First-principles data

* Sc2HfN2 (scandium hafnium nitride) (#166): PET-MAD-S 1.6 (machine-learned potential) elastic constant C44 39.47 GPa, Poisson's ratio (Hill average) 0.254
* Rb2NaGaI4 (rubidium sodium gallium iodide) (#10), at 2 GPa: PBEsol lowest optical phonon at the zone centre (negative if imaginary) 21.94 cm⁻¹, mean electronic relative permittivity 4.156, long-wavelength refractive index (mean over directions) 2.039
* ordered Ta1.5Nb0.5Ni (#38): PBEsol formation energy -0.12 eV per atom
* barium zirconate (BaZrO3) (#140), +3% shear strain between [110] and [001]: PBEsol lowest optical phonon at the zone centre (negative if imaginary) 40.33 cm⁻¹, mean electronic relative permittivity 4.950, long-wavelength refractive index (mean over directions) 2.225; vs measured: unstrained BaZrO3 (Pm-3m): electronic permittivity = 4
* K6Au2IBr3 (#5): HISS theoretical smallest direct gap 3.933 eV
* In3AlP2N2 (#25): r2SCAN (remark: without LO-TO splitting) highest zone-center phonon 511 cm⁻¹
* chalcopyrite MgSnP2: HSE06 highest zone-centre vibration of the computed cell 367.4 cm⁻¹
* InGa5ScSb7 (R3m): PET-MAD-S 1.6 (machine-learned potential) formation energy -0.27 eV per atom